Simulation summary

Calculations on 3C-SiC in F-43m (+1.5% biaxial strain in the (001) plane, other dimensions held) with DFT (PBEsol) yield a lowest optical phonon at the zone centre (negative if imaginary) of 759.0 cm⁻¹.
With DFT (PBEsol), we obtain for ordered AlSb0.75P0.25 in #215 ((001) in-plane biaxial strain of -3%, no out-of-plane cell relaxation) a lowest optical phonon at the zone centre (negative if imaginary) of 52.64 cm⁻¹.
Calculations on ordered PbS0.5Se0.5 in #166 (-1.5% axial strain along [1-100] at fixed cross-section) with PET-MAD-S 1.6 (machine-learned potential) yield a lowest optical phonon at the zone centre (negative if imaginary) of 46.95 cm⁻¹.
Calculations on VGeO4 in #65 with DFT (PBE) yield a lowest optical phonon at the zone centre (negative if imaginary) of 147.7 cm⁻¹.
With optB88-vdW, we obtain for 2H-WSe2 (at 1.5 GPa) a lowest optical phonon at the zone centre (negative if imaginary) of 29.35 cm⁻¹.
Calculations on ZnSiN2 in #156 with vdW-DF-cx yield a lowest optical phonon at the zone centre (negative if imaginary) of 168.8 cm⁻¹.
Calculations on ordered In0.75Ga0.25Sb in #215 with SevenNet-0 (machine-learned potential) yield a lowest optical phonon at the zone centre (negative if imaginary) of 48.35 cm⁻¹.
With DFT-LDA, we obtain for ordered Mg0.75Zn0.25F2 in #47 a lowest optical phonon at the zone centre (negative if imaginary) of 63.90 cm⁻¹.
With DFT (PBE), we obtain for Al2CS in #160 (under uniaxial strain of +1% in the [1-100] direction) a lowest optical phonon at the zone centre (negative if imaginary) of 145.7 cm⁻¹.
Calculations on CaF2-type CoSi2 (biaxially strained by -2% in the (001) plane) with vdW-DF yield a lowest optical phonon at the zone centre (negative if imaginary) of 282.3 cm⁻¹.
With DFT (PBE), we obtain for In2AlSb3 in Imm2 (on the lattice of Ga2AlSb3) a lowest optical phonon at the zone centre (negative if imaginary) of 28.13 cm⁻¹.
Calculations on TiO2 in #154 ((11-20) in-plane biaxial strain of +2.4%, no out-of-plane cell relaxation) with DFT (PBEsol) yield a lowest optical phonon at the zone centre (negative if imaginary) of 90.72 cm⁻¹, a mean electronic relative permittivity of 3.691 and a long-wavelength refractive index (mean over directions) of 1.921. As measured, unstrained TiO2 (phase not stated) has a refractive index of 2.9 (at 488 nm, 298 K). As measured, unstrained TiO2 (rutile, P42/mnm) has an electronic permittivity of 7.
Calculations on β-SbO2 in #15 with PET-OMAD-S+D3(BJ) (machine-learned potential) yield a lowest optical phonon at the zone centre (negative if imaginary) of 79.11 cm⁻¹.
Calculations on Al7As2Sb5 in #160 with PET-MAD-S 1.6 (machine-learned potential) yield a lowest optical phonon at the zone centre (negative if imaginary) of 31.64 cm⁻¹.
With DFT (PBE), we obtain for Sr2SnTiO6 in #87 a lowest optical phonon at the zone centre (negative if imaginary) of -46.93 cm⁻¹, a mean electronic relative permittivity of 4.999, a long-wavelength refractive index (mean over directions) of 2.236 and a birefringence (extraordinary less ordinary index) of 0.018.
Calculations on RbSnF3 in #221 (same cell size and shape as CsSnF3) with DFT (PBEsol) yield a lowest optical phonon at the zone centre (negative if imaginary) of -180.5 cm⁻¹.
Calculations on ordered MoSe1.5Te0.5 in #156 ((0001) in-plane biaxial strain of -3%, no out-of-plane cell relaxation) with PET-OMAD-S+D3(BJ) (machine-learned potential) yield a lowest optical phonon at the zone centre (negative if imaginary) of 38.99 cm⁻¹.
With WC, we obtain for an atomically thin sheet of MoS2 (uniaxial strain εyy = +1.5%, y in-plane and ⊥ shortest lattice vector) a lowest optical phonon at the zone centre (negative if imaginary) of 281.1 cm⁻¹.
With PET-MAD-S 1.6 (machine-learned potential), we obtain for ordered Ga0.5Al0.5N in #160 (biaxially strained by +1% in the (0001) plane) a lowest optical phonon at the zone centre (negative if imaginary) of 187.8 cm⁻¹.
With PET-OMat-S+D3(BJ) (machine-learned potential), we obtain for Cd2PI in #160 (biaxially strained by +0.75% in the (0001) plane) a lowest optical phonon at the zone centre (negative if imaginary) of 33.28 cm⁻¹.
Calculations on In2AlP2As in P3m1 with MACE-MPA-0 (machine-learned potential) yield a lowest optical phonon at the zone centre (negative if imaginary) of 46.28 cm⁻¹.
With DFT (PBEsol), we obtain for cubic PbZrO3 in #221 (at 4 GPa) a lowest optical phonon at the zone centre (negative if imaginary) of -136.2 cm⁻¹.
With PET-OMat-S (machine-learned potential), we obtain for CaTl2Si2 in #99 a lowest optical phonon at the zone centre (negative if imaginary) of 54.16 cm⁻¹.
With DFT-LDA, we obtain for 1T-TaSe2 a lowest optical phonon at the zone centre (negative if imaginary) of 156.8 cm⁻¹.